Computed values

compound  system  method  remark  core-level Mg 2p binding energy (from the Fermi level, calibrated to one measured line) [eV]
TiN(001)/monoclinic HfO₂(010)/TiN(001) capacitor  added Mg atom (bonded to 5 O at 1.92 to 2.38 Å; 3.2 Å into the monoclinic HfO2(010) from the electrode's outer plane) at Mg on Hf's site (3.2 Å into the monoclinic HfO2(010) from the electrode's outer plane) in a stack  LAK ΔSCF on r²SCAN geometries  atoms' shifts narrowly missed their lab check; one small model of the interface; the stack has a lower, rebuilt form; the oxide's binding energies are probably too high  51.01